Computed values

MACE-MPA-0 (machine-learned potential) run on Cu3Au-type PdCu3, lutetium-for-palladium substitution (Lu(Pd)), on 1 of 8 sublattice sites finished: ΔE_sub = 0.10 eV
vdW-DF-cx run on orthorhombic CaN6 in Fddd, #70, selenium-for-nitrogen substitution (Se(N)) (2-fold site), on 1 of 36 sublattice sites (remark: doubtful: it includes the strain energy of another functional's geometry) finished: ΔE_sub = 3.83 eV
DFT (PBEsol) run on Y3C in Immm, Zr substituting for Y (site 1 of 2), 1 in 27 finished: ΔE_sub = -0.15 eV
HSE06 hybrid DFT run on hexagonal Nb4InGaB2 in P-6m2, #187, mercury-for-gallium substitution (Hg(Ga)), on 1 of 4 sublattice sites finished: ΔE_sub = 1.13 eV
r2SCAN+rVV10+SOC run on Ti8C3N2 in C2/m, Bi substituting for Ti (next to 3 C and 1 N), 1 in 16 (remark: doubtful: it includes the strain energy of another functional's geometry) finished: ΔE_sub = 6.27 eV
optB86b-vdW run on trigonal NbB2 in P-3m1, #164, bismuth-for-niobium substitution (Bi(Nb)), on 1 of 18 sublattice sites (remark: doubtful: it includes the strain energy of another functional's geometry) finished: ΔE_sub = 7.92 eV
DFT (PBEsol) run on Ga4Al3P7 in Imm2, Ge substituting for Ga (site 1 of 2), 1 in 8 finished: ΔE_sub = 1.47 eV
rVV10 run on gamma-InSe in R3m, Pt substituting for In (site 2 of 2), 1 in 14 finished: ΔE_sub = 1.99 eV
AM05 run on tetragonal CoPtNi2Al4 in P4mm, #99, iridium-for-cobalt substitution (Ir(Co)), on 1 of 4 sublattice sites (remark: doubtful: it includes the strain energy of another functional's geometry) finished: ΔE_sub = -0.63 eV
HSE06 hybrid DFT run on monoclinic SrCa2Zn2 in C2/m, #12, barium-for-strontium substitution (Ba(Sr)), on 1 of 5 sublattice sites finished: ΔE_sub = 0.04 eV
HSE06 hybrid DFT run on tetragonal KCu4S3 in P4/mmm, #123, yttrium-for-potassium substitution (Y(K)), on 1 of 4 sublattice sites (remark: doubtful: it includes the strain energy of another functional's geometry) finished: ΔE_sub = -2.18 eV
r2SCAN meta-GGA run on tetragonal CoPtPdCu in P4mm, #99, gallium-for-copper substitution (Ga(Cu)), on 1 of 8 sublattice sites finished: ΔE_sub = -1.42 eV
DFT-LDA run on ZrTi3Ge3Si5 in P2, Al substituting for Ge (next to 2 Ge, 7 Si, 3 Ti and 2 Zr), 1 in 9 (remark: doubtful: it includes the strain energy of another functional's geometry) finished: ΔE_sub = 0.34 eV
MACE-MPA-0 (machine-learned potential) run on purple plague (AuAl2), rhenium-for-gold substitution (Re(Au)), on 1 of 16 sublattice sites finished: ΔE_sub = 1.94 eV
HSE06 hybrid DFT run on triclinic Ga7Al3 in P-1, #2, lithium-for-gallium substitution (Li(Ga)) (site 4 of 4), on 1 of 28 sublattice sites (remark: doubtful: it includes the strain energy of another functional's geometry) finished: ΔE_sub = -0.81 eV
PET-OMat-S (machine-learned potential) run on chalcopyrite ZnSnAs2, cadmium-for-zinc substitution (Cd(Zn)), on 1 of 8 sublattice sites finished: ΔE_sub = 0.35 eV
AM05 run on ScTiSi in P4/nmm, V substituting for Ti, 1 in 8 (remark: doubtful: it includes the strain energy of another functional's geometry) finished: ΔE_sub = 0.18 eV
WC run on cubic Ta3Al2C in P4132, #213, tin-for-aluminum substitution (Sn(Al)), on 1 of 8 sublattice sites (remark: doubtful: it includes the strain energy of another functional's geometry) finished: ΔE_sub = 1.15 eV
MACE-MPA-0 (machine-learned potential) run on trigonal KBa3Ru2O9 in P-3m1, #164, sulfur-for-oxygen substitution (S(O)) (5-fold site), on 1 of 18 sublattice sites (remark: not the ground state) finished: ΔE_sub = 1.93 eV
PET-OMat-S (machine-learned potential) run on Sc3PtAu2In3 in P31m, Zn substituting for In, 1 in 9 finished: ΔE_sub = 0.09 eV
DFT (PBEsol) run on TaNb3Fe8 in R3m, Mn substituting for Fe (site 2 of 4), 1 in 32 finished: ΔE_sub = 0.03 eV
HSE06 hybrid DFT run on Ba2ZnO3 in C2/c, Co substituting for Zn, 1 in 4 finished: ΔE_sub = -0.04 eV
HSE06 hybrid DFT run on monoclinic SrTiVO5 in C2/c, #15, lanthanum-for-strontium substitution (La(Sr)), on 1 of 4 sublattice sites (remark: doubtful: it includes the strain energy of another functional's geometry) finished: ΔE_sub = -0.80 eV
DFT (PBEsol) run on Cd3SeTe2 in P-4m2, S substituting for Te (site 2 of 3), 1 in 8 finished: ΔE_sub = -0.43 eV